hybrid DFT (HSE06) predicts that Te on Si's site in diamond cubic Si in Fd-3m (charge +1, spin 1/2, about Td symmetry, nucleus: Te with 4 Si at 2.64 to 2.65 Å, part of the defect, 2.64 Å from the atom with the most spin) (remark: probably depends on the cell's size; sensitive to the k-mesh) has a spin-up minus spin-down electron count in the atom's Voronoi cell of 0.015 electrons, a s-orbital spin population in the atom's PAW sphere of 0.046 electrons, a local p-channel spin population (PAW-sphere projection) of -0.025 electrons and a d contribution to the site's PAW-sphere spin magnetisation of 0.001 electrons.
PBEsol on HSE06 geometries predicts that substitutional Cl on the C site neighboring a Si-site vacancy (Cl(C)–V(Si)) in 4H-SiC in P6_3mc, hexagonal (4H polytype, charge +2, spin 3/2, on the hexagonal site of Si and the quasi-cubic site of C, about Cs symmetry, nucleus: Si with 4 C at 1.85 to 1.90 Å, 1.85 Å from the atom with the most spin, mean of 2 alike) (remark: a state with opposed spins is lower; the ground state is unsure) has a spin-up minus spin-down electron count in the atom's Voronoi cell of 0.015 electrons.